Simulation summary

θ-alumina (C2/m), Ga–N defect pair (GaAl–NO), charge 0, spin 1/2, on the Al site with 4 O at a mean 1.77 Å and the O site with 3 Al at a mean 1.79 Å, about C1 symmetry, nucleus: O with 3 Al at 1.75 to 1.88 Å, 2.72 Å from the atom with the most spin / DD-PBE0 on HSE06 geometries / isotropic part of the ¹⁷O hyperfine tensor: -2.60 MHz / ¹⁷O anisotropic hfi parameter (A∥ − a)/2: -2.58 MHz / ¹⁷O NQCC: 3.00 MHz / local spin population from Voronoi analysis: 0.012 electrons
HfZrO4 (Pc), C on O's site next to N on O's site, polar orthorhombic phase, Hf and Zr in alternate (001) planes, charge 0, spin 1/2, on the O site with 2 Hf and 2 Zr at a mean 2.19 Å and the O site with 2 Hf and 2 Zr at a mean 2.19 Å, about C1 symmetry, nucleus: O with 2 Zr at 2.03 to 2.18 Å and 1 Hf at 2.10 Å, 2.73 Å from the atom with the most spin / PBEsol on HSE06 geometries / isotropic part of the ¹⁷O hyperfine tensor: -6.34 MHz / ¹⁷O anisotropic hfi parameter (A∥ − a)/2: -4.07 MHz / ¹⁷O NQCC: 1.14 MHz / local spin population from Voronoi analysis: 0.032 electrons
monoclinic HfO2 (P21/c), C on O's site next to Lu on Hf's site, charge 0, spin 1/2, on the O site with 3 Hf at a mean 2.08 Å, about C1 symmetry, nucleus: O with 3 Hf at 2.04 to 2.13 Å, 2.72 Å from the atom with the most spin / r2SCAN on HSE06 geometries (remark: in a test radical the isotropic part was over 25% off the all-electron value) / isotropic part of the ¹⁷O hyperfine tensor: -11.5 MHz / ¹⁷O anisotropic hfi parameter (A∥ − a)/2: -4.54 MHz
MgO (magnesium oxide) (Fm-3m), B–B defect pair (BMg–BMg), charge +1, spin 1/2, about C2 symmetry, nucleus: O with 1 B at 1.43 Å and 4 Mg at 2.01 to 2.41 Å, 1.43 Å from the atom with the most spin, mean of 2 alike / PBEsol on HSE06 geometries (remark: this charge is never the stable one) / isotropic part of the ¹⁷O hyperfine tensor: -18.6 MHz / ¹⁷O anisotropic hfi parameter (A∥ − a)/2: -11.7 MHz / ¹⁷O NQCC: -4.35 MHz / local spin population from Voronoi analysis: 0.069 electrons
monoclinic zirconia (P2_1/c), N–Si defect pair (NO–SiZr), charge +2, spin 1/2, on the O site with 3 Zr at a mean 2.09 Å, about C1 symmetry, nucleus: O with 1 Si at 1.71 Å and 2 Zr at 2.16 to 2.21 Å, 2.38 Å from the atom with the most spin / r2SCAN on HSE06 geometries (remark: in a test radical the isotropic part was over 25% off the all-electron value) / isotropic part of the ¹⁷O hyperfine tensor: -25.7 MHz / ¹⁷O anisotropic hfi parameter (A∥ − a)/2: -7.43 MHz
hafnon (hafnium silicate), B–F defect pair (BSi–FO), charge +1, spin 1/2, about Cs symmetry, nucleus: O with 1 B at 1.43 Å and 2 Hf at 2.38 to 2.50 Å, with the most spin / DD-PBE0 on HSE06 geometries / isotropic part of the ¹⁷O hyperfine tensor: -56.8 MHz / ¹⁷O anisotropic hfi parameter (A∥ − a)/2: -126 MHz / ¹⁷O NQCC: -12.2 MHz / local spin population from Voronoi analysis: 0.817 electrons
ZrSiO4 (zirconium silicate) (I4_1/amd), N dopant on an O site (NO), charge +3, spin 1, about C1 symmetry, nucleus: O with 1 Si at 1.63 Å and 2 Zr at 2.17 to 2.23 Å, 2.95 Å from the atom with the most spin / HSE06 (remark: this charge is never the stable one; a lower, rearranged state exists) / isotropic part of the ¹⁷O hyperfine tensor: -1.96 MHz / ¹⁷O anisotropic hfi parameter (A∥ − a)/2: -1.41 MHz / ¹⁷O NQCC: -2.49 MHz / EFG asymmetry parameter η: 0.81 / local spin population from Voronoi analysis: 0.014 electrons / site-projected net spin of s character (PAW sphere): 0.001 electrons
Si2N2O (Cmc21), Co on Si's site, charge 0, spin 5/2, about C1 symmetry, nucleus: O with 1 Si at 1.60 Å and 1 Co at 1.78 Å, 1.78 Å from the atom with the most spin / r2SCAN on HSE06 geometries (remark: in a test radical the isotropic part was over 25% off the all-electron value) / isotropic part of the ¹⁷O hyperfine tensor: -22.2 MHz / ¹⁷O anisotropic hfi parameter (A∥ − a)/2: -2.41 MHz